Simulation summary

We ran PBEsol on Pb7Nb10 (P-31m) and found that its volume is 20.6 Å³/atom.